Simulation summary

According to r2SCAN, Au3Ga2Sn (space group Pmma) has a width of the hyperbolic region of 0.00 eV and a ⟨ε_2^inter⟩ (800–2500 nm) of 54.